r²SCAN predicts that a Ga atom (bonded to 5 O; 3.53 Å from the defect) at an O vacancy holding one H (charge +1; as H on metal; the missing O was bonded to 2 In, 1 Ga and 1 Zn; nearest metals Ga at 2.0 Å, In at 2.3 Å, Zn at 2.3 Å, In at 2.4 Å and Zn at 3.3 Å) in InGaZnO4 in the amorphous state (remark: such values missed their lab check; a learned potential made the glass) has a ⁷¹Ga quadrupole coupling constant (C_Q) of -19.3 MHz and an EFG asymmetry parameter η of 0.31.